Computed values

| formula | symmetry | system | theory | volume [Å^3/atom] |
|---|---|---|---|---|
| Nb3AsP2 | C2 | +1.6% biaxial strain in the (001) plane | PET-OMAD-S (machine-learned potential) | 16.5 |